At the PBEsol level, S_Se (next to 3 Cr and 1 Mn) in Mn2Cr3AlSe8 (R-3m) (substitution level 1/16) shows a total spin moment ms of the cell of 38 μB and a maximum site-projected spin moment of 4.113 μB.